DFT results

crystal  system  theory  remark  vibrational frequency of S in the fixed host (lowest of three modes) [cm⁻¹]  vibrational frequency of S in the fixed host (middle of three modes) [cm⁻¹]  vibrational frequency of S in the fixed host (highest of three modes) [cm⁻¹]
an extra S atom in amorphous Ru50Ta50  in one cell, at the highest saddle of the easiest endless path, with nearby atoms Ru 2.15, Ru 2.21, Ta 2.37, Ru 2.38, Ta 2.52, Ta 2.55, Ta 2.71 Å away  DFT-r2SCAN  a learned potential made the glass; no mode is imaginary here, as the unstable one also moves the host  287  340  502